First-principles data

compound & system & functional & remark & O K-edge onset energy (σ = 0.25 Mb) [eV] & spectral centroid E$_c$ of the oxygen K-edge absorption in the range 528 to 548 eV [eV] & oxygen K-edge absorption peak energy (1st of 4 peaks) [eV] & energy of the 2nd of 4 maxima in the oxygen K-edge X-ray absorption spectrum [eV] & hν at O K-edge XAS peak 3 of 4 [eV] & energy position of peak 4 of 4 in the O K-edge X-ray absorption near-edge structure [eV] \\
\hline
low-density a-InGaZnO$_4$ model with ρ = 4.75 g·cm⁻³ & O atom (neighbours Zn at 1.87 Å (which has 3 O), In at 2.09 Å (5 O), In at 2.10 Å (5 O)), pristine structure from quench run 4, 1 eV line broadening, absolute energy scale set by the measured peak of ZnO & LAK with a full core hole on r²SCAN geometries & such values missed their lab check; a learned potential made the glass & 531.04 & 538.31 & 532.1 & 534.1 & 539.0 & 541.2 \\